Simulation summary

When H_i migration in TaN (P-6m2) (highest saddle point for 3D diffusion, H coordinated by 1 N, host N displaced from lattice sites) is calculated with r²SCAN, the shortest H-N distance is 1.05 Å, the distance of H from the nearest ideal N site (a vacated one) is 0.81 Å and the length of H's hop is 2.94 Å.

When H migration by the interstitial mechanism in WN (Pm-3m) (at the highest saddle for diffusion in three dimensions, H next to 3 N and 3 W) is calculated with r²SCAN, the shortest H-N distance is 1.74 Å, the shortest H-W distance is 1.94 Å, the distance of H from the nearest ideal N site is 1.71 Å and the length of H's hop is 3.14 Å.